compound & symmetry & method & result \\
\hline
TaWCo9Cu & R3m & EAM (force field) & VRH shear modulus G 45.09 GPa; E$_{Hill}$ 125.2 GPa; single-crystal elastic constant C11 250.1 GPa; single-crystal elastic constant C12 195.3 GPa; single-crystal elastic constant C13 117.9 GPa; single-crystal elastic constant C33 314.5 GPa \\
LiAg$_{2}$NbSe$_{4}$ & No. 111 & PET-OMat-S (machine-learned potential) & VRH shear modulus G 8.61 GPa; E$_{Hill}$ 21.66 GPa; single-crystal elastic constant C11 44.87 GPa; single-crystal elastic constant C12 5.63 GPa; single-crystal elastic constant C13 2.98 GPa; single-crystal elastic constant C33 26.06 GPa \\
GaAlPSb & No. 156 & PET-MAD-S 1.6 (machine-learned potential) & VRH shear modulus G 33.71 GPa; E$_{Hill}$ 85.11 GPa; single-crystal elastic constant C11 102.0 GPa; single-crystal elastic constant C12 38.30 GPa; single-crystal elastic constant C13 30.24 GPa; single-crystal elastic constant C33 138.7 GPa \\
HfPt2S3Se3 & P3m1 & rVV10 & VRH shear modulus G 30.46 GPa; E$_{Hill}$ 75.09 GPa; single-crystal elastic constant C11 152.3 GPa; single-crystal elastic constant C12 40.88 GPa; single-crystal elastic constant C13 22.79 GPa \\